Calculated properties

Task: estimate the HSE06 with spin–orbit coupling result for hole transport in hexagonal Na3Sb (space group P6_3/mmc).
Answer: Seebeck coefficient at 600 K (doping 1e+18 per cm³) 605 μV/K, Seebeck coefficient at 600 K (doping 1e+19 per cm³) 409 μV/K, Seebeck coefficient at 600 K (doping 1e+20 per cm³) 234 μV/K and Seebeck coefficient at 600 K (doping 1e+21 per cm³) 104 μV/K

Task: estimate the HSE06 with spin–orbit coupling result for CB electrons in orthorhombic F3Y (space group Pnma).
Answer: Seebeck coefficient at 600 K (doping 1e+18 per cm³) -794 μV/K, Seebeck coefficient at 600 K (doping 1e+19 per cm³) -596 μV/K, Seebeck coefficient at 600 K (doping 1e+20 per cm³) -397 μV/K and Seebeck coefficient at 600 K (doping 1e+21 per cm³) -201 μV/K

Task: estimate the r²SCAN with spin–orbit coupling result for hole transport in AuLa3O6 (space group P2/m).
Answer: Seebeck coefficient at 600 K (doping 1e+18 per cm³) 739 μV/K, Seebeck coefficient at 600 K (doping 1e+19 per cm³) 541 μV/K, Seebeck coefficient at 600 K (doping 1e+20 per cm³) 343 μV/K and Seebeck coefficient at 600 K (doping 1e+21 per cm³) 151 μV/K

Q: What does r²SCAN with spin–orbit coupling give for hole transport in SSe3W2 (space group P-6m2) (remark: The undoped crystal's own electrons and holes change the coefficient by 10 μV/K or more up to 10¹⁸ per cm³ at 600 K and up to 10¹⁹ at 900 K, and the second set's often at heavier doping and lower temperature too. Those values, of which some even have their sign reversed, hang on the gap, and on giving electrons and holes the same relaxation time. r2SCAN usually makes a gap too narrow. HSE06 gives these bands a gap of 0.77 eV)?
A: The Seebeck coefficient at 600 K (doping 1e+18 per cm³) is 416 μV/K, the Seebeck coefficient at 600 K (doping 1e+19 per cm³) is 418 μV/K, the Seebeck coefficient at 600 K (doping 1e+20 per cm³) is 226 μV/K and the Seebeck coefficient at 600 K (doping 1e+21 per cm³) is 64 μV/K.

Q: What does r²SCAN with spin–orbit coupling give for holes in Cu2ZnSnTe3Se (space group Cm) (remark: The undoped crystal's own electrons and holes change the coefficient by 10 μV/K or more up to 10²⁰ per cm³ at 300 K, up to 10²⁰ at 600 K and up to 10²⁰ at 900 K, and the second set's often at heavier doping and lower temperature too. Those values, of which some even have their sign reversed, hang on the overlap, and on giving electrons and holes the same relaxation time. r2SCAN can close a real gap. HSE06 gives these bands a gap of 0.27 eV)?
A: The Seebeck coefficient at 600 K (doping 1e+18 per cm³) is -6 μV/K, the Seebeck coefficient at 600 K (doping 1e+19 per cm³) is 4 μV/K, the Seebeck coefficient at 600 K (doping 1e+20 per cm³) is 74 μV/K and the Seebeck coefficient at 600 K (doping 1e+21 per cm³) is 80 μV/K.

Q: What does r²SCAN with spin–orbit coupling give for CB electrons in LiSbYb (space group Pnma) (remark: The undoped crystal's own electrons and holes change the coefficient by 10 μV/K or more up to 10²¹ per cm³ at 300 K, up to 10²¹ at 600 K and up to 10²¹ at 900 K, and the second set's often at heavier doping and lower temperature too. Those values hang on the overlap, and on giving electrons and holes the same relaxation time. r2SCAN can close a real gap)?
A: The Seebeck coefficient at 600 K (doping 1e+18 per cm³) is -78 μV/K, the Seebeck coefficient at 600 K (doping 1e+19 per cm³) is -77 μV/K, the Seebeck coefficient at 600 K (doping 1e+20 per cm³) is -77 μV/K and the Seebeck coefficient at 600 K (doping 1e+21 per cm³) is -67 μV/K.

Task: estimate the HSE06 with spin–orbit coupling result for holes in Rb2CdCl4 (space group I4/mmm).
Answer: Seebeck coefficient at 600 K (doping 1e+18 per cm³) 755 μV/K, Seebeck coefficient at 600 K (doping 1e+19 per cm³) 557 μV/K, Seebeck coefficient at 600 K (doping 1e+20 per cm³) 362 μV/K and Seebeck coefficient at 600 K (doping 1e+21 per cm³) 182 μV/K

Task: estimate the r²SCAN with spin–orbit coupling result for CB electrons in Ge8SSe7 (space group P-1) (remark: The undoped crystal's own electrons and holes change the coefficient by 10 μV/K or more up to 10¹⁸ per cm³ at 900 K, and the second set's often at heavier doping and lower temperature too. Those values hang on the gap, and on giving electrons and holes the same relaxation time. r2SCAN usually makes a gap too narrow. HSE06 gives these bands a gap of 1.39 eV).
Answer: Seebeck coefficient at 600 K (doping 1e+18 per cm³) -601 μV/K, Seebeck coefficient at 600 K (doping 1e+19 per cm³) -405 μV/K, Seebeck coefficient at 600 K (doping 1e+20 per cm³) -224 μV/K and Seebeck coefficient at 600 K (doping 1e+21 per cm³) -63 μV/K

Task: estimate the HSE06 with spin–orbit coupling result for CB electrons in marcasite-type FeP2 (space group Pnnm).
Answer: Seebeck coefficient at 600 K (doping 1e+18 per cm³) -667 μV/K, Seebeck coefficient at 600 K (doping 1e+19 per cm³) -469 μV/K, Seebeck coefficient at 600 K (doping 1e+20 per cm³) -275 μV/K and Seebeck coefficient at 600 K (doping 1e+21 per cm³) -114 μV/K

Task: estimate the HSE06 with spin–orbit coupling result for electrons in Sr3Sn2O7 (space group I4/mmm).
Answer: Seebeck coefficient at 600 K (doping 1e+18 per cm³) -447 μV/K, Seebeck coefficient at 600 K (doping 1e+19 per cm³) -253 μV/K and Seebeck coefficient at 600 K (doping 1e+20 per cm³) -94 μV/K

Q: What does HSE06 with spin–orbit coupling give for CB electrons in HfOSe (space group P2_13)?
A: The Seebeck coefficient at 600 K (doping 1e+18 per cm³) is -704 μV/K, the Seebeck coefficient at 600 K (doping 1e+19 per cm³) is -506 μV/K, the Seebeck coefficient at 600 K (doping 1e+20 per cm³) is -312 μV/K and the Seebeck coefficient at 600 K (doping 1e+21 per cm³) is -139 μV/K.

Q: What does HSE06 with spin–orbit coupling give for electrons in InSbO4 (space group P21/c)?
A: The Seebeck coefficient at 600 K (doping 1e+18 per cm³) is -405 μV/K, the Seebeck coefficient at 600 K (doping 1e+19 per cm³) is -214 μV/K and the Seebeck coefficient at 600 K (doping 1e+20 per cm³) is -70 μV/K.

Task: estimate the HSE06 with spin–orbit coupling result for CB electrons in BaCaTe4 (space group P4/nbm).
Answer: Seebeck coefficient at 600 K (doping 1e+18 per cm³) -715 μV/K, Seebeck coefficient at 600 K (doping 1e+19 per cm³) -521 μV/K, Seebeck coefficient at 600 K (doping 1e+20 per cm³) -326 μV/K and Seebeck coefficient at 600 K (doping 1e+21 per cm³) -153 μV/K

Q: What does r²SCAN with spin–orbit coupling give for electrons in La3PtGa5O14 (space group P321) (remark: The electrons are so heavy that they may hop rather than move in bands, which the calculation assumes)?
A: The Seebeck coefficient at 600 K (doping 1e+18 per cm³) is -777 μV/K, the Seebeck coefficient at 600 K (doping 1e+19 per cm³) is -579 μV/K, the Seebeck coefficient at 600 K (doping 1e+20 per cm³) is -380 μV/K and the Seebeck coefficient at 600 K (doping 1e+21 per cm³) is -184 μV/K.

Task: estimate the r²SCAN with spin–orbit coupling result for holes in Rb6OBr4 (space group R-3c) (remark: The holes are so heavy that they may hop rather than move in bands, which the calculation assumes).
Answer: Seebeck coefficient at 600 K (doping 1e+18 per cm³) 815 μV/K, Seebeck coefficient at 600 K (doping 1e+19 per cm³) 617 μV/K, Seebeck coefficient at 600 K (doping 1e+20 per cm³) 418 μV/K and Seebeck coefficient at 600 K (doping 1e+21 per cm³) 215 μV/K

Q: What does r²SCAN with spin–orbit coupling give for hole transport in O8Sr3Ta2 (space group C2/c) (remark: The holes are so heavy that they may hop rather than move in bands, which the calculation assumes)?
A: The Seebeck coefficient at 600 K (doping 1e+18 per cm³) is 777 μV/K, the Seebeck coefficient at 600 K (doping 1e+19 per cm³) is 579 μV/K, the Seebeck coefficient at 600 K (doping 1e+20 per cm³) is 380 μV/K and the Seebeck coefficient at 600 K (doping 1e+21 per cm³) is 177 μV/K.